tetragonal ZrSiSe(001) on top of cubic CdS(100); r2SCAN+rVV10; shortest distance across 2.99 Å; interface dipole -0.43 eV
P4/mbm Nb3Si2(100) on F-43m GaN(110); r2SCAN+rVV10; shortest distance across 1.86 Å; interface dipole -0.95 eV
rhombohedral Bi(0001) on top of tetragonal TlSe(100); r2SCAN+rVV10; shortest distance across 3.00 Å; interface dipole -0.62 eV
MAX-phase Zr2InN(0001) on top of cubic Si(111); r2SCAN+rVV10; shortest distance across 2.62 Å